DFT results

Within TASK on r²SCAN+rVV10 geometries, the short-circuited Ru(0001)/Pca2_1-HfO2(111)/Ru(0001) heterostructure (6 cation planes thick, hcp Ru strained to fit the film, abrupt single-domain model, polarization counted from cubic fluorite, with 1 O removed for each outermost cation at its top interface, at the bottom electrode) (remark: the same calculation in r2SCAN+rVV10 missed its lab check; includes any change in the interface's bonding) is found to have a change in electron barrier height on polarisation reversal (pointing away from the electrode minus towards it) of -0.35 eV.

Within TASK on r²SCAN+rVV10 geometries, the short-circuited W(110)/Pca2_1-ZrO2(001)/W(110) heterostructure (8 cation planes thick, bcc W strained to fit the film, abrupt single-domain model, polarization counted from cubic fluorite, with 1/2 O removed for each outermost cation at its top interface, at the bottom electrode) (remark: the same calculation in r2SCAN+rVV10 missed its lab check; includes any change in the interface's bonding) is found to have a change in electron barrier height on polarisation reversal (pointing away from the electrode minus towards it) of -0.41 eV.

a shorted parallel-plate capacitor made of (0001)-oriented WZ Al0.75Y0.25N and (111)-oriented, carbon-terminated TaC electrodes (ferroelectric: 8 cation layers, single domain, ordering: zigzag minority-cation chains, electrodes: rock-salt TaC strained to the ferroelectric, interfaces: abrupt) was studied in RPBE on r²SCAN+rVV10 geometries (remark: the same calculation in r2SCAN+rVV10 missed its lab check; the electrode is strained by up to 6.2%; includes any change in the interface's bonding), where its change in electron barrier height on polarisation reversal (pointing away from the electrode minus towards it) equals -0.85 eV.

Within PBEsol with a finer k-mesh on r²SCAN+rVV10 geometries, the short-circuited Zr(0001)/Pca2_1-HfO2(001)/Zr(0001) heterostructure (film thickness: 8 cation planes, electrodes: hcp Zr strained to the film, interfaces: abrupt, single domain, P reference: cubic fluorite) (remark: the same calculation in r2SCAN+rVV10 missed its lab check; the electrode is strained by up to 7.1%; an electrode reconstructed; includes any change in the interface's bonding) is found to have a change in electron barrier height on polarisation reversal (pointing away from the electrode minus towards it) of -0.23 eV.

a shorted Hf0.5Zr0.5O2 FeCAP (Pca21 phase, (001) orientation) with RuAl(110) on both sides (8 cation planes thick, ordered alloy, CsCl-type RuAl strained to fit the film, abrupt single-domain model, polarization counted from cubic fluorite, with 1/2 N added for each outermost cation at its top interface, at the bottom electrode) was studied in PBEsol with a finer k-mesh on r²SCAN+rVV10 geometries (remark: the same calculation in r2SCAN+rVV10 missed its lab check; includes any change in the interface's bonding), where its change in electron barrier height on polarisation reversal (pointing away from the electrode minus towards it) equals -0.09 eV.

Within PBEsol with a finer k-mesh on r²SCAN+rVV10 geometries, the short-circuited W(110)/Pca2_1-HfO2(001)/W(110) heterostructure (8 cation planes thick, bcc W strained to fit the film, abrupt single-domain model, polarization counted from cubic fluorite, with 1/2 O removed and 1/2 N added for each outermost cation at its top interface, at the top electrode) (remark: the same calculation in r2SCAN+rVV10 missed its lab check; includes any change in the interface's bonding) is found to have a change in electron barrier height on polarisation reversal (pointing away from the electrode minus towards it) of 0.34 eV.

Within PBEsol with a finer k-mesh on r²SCAN+rVV10 geometries, the short-circuited W(110)/Pca2_1-Hf0.5Zr0.5O2(001)/W(110) heterostructure (8 cation planes thick, ordered alloy, bcc W strained to fit the film, abrupt single-domain model, polarization counted from cubic fluorite, with V in place of all the outermost cations and 1/2 O added for each outermost cation at its top interface, at the top electrode) (remark: the same calculation in r2SCAN+rVV10 missed its lab check; sensitive to spin; includes any change in the interface's bonding) is found to have a change in electron barrier height on polarisation reversal (pointing away from the electrode minus towards it) of -0.44 eV.

Within PBEsol on r²SCAN+rVV10 geometries, a shorted capacitor of polar (Pca21) Hf0.5Zr0.5O2 (001) between Mo(110) electrodes (8 cation planes thick, ordered alloy, bcc Mo strained to fit the film, abrupt single-domain model, polarization counted from cubic fluorite, with Ta in place of the metal of the electrode's first plane at its top interface, at the bottom electrode) (remark: the same calculation in r2SCAN+rVV10 missed its lab check; includes any change in the interface's bonding) is found to have a change in electron barrier height on polarisation reversal (pointing away from the electrode minus towards it) of 0.04 eV.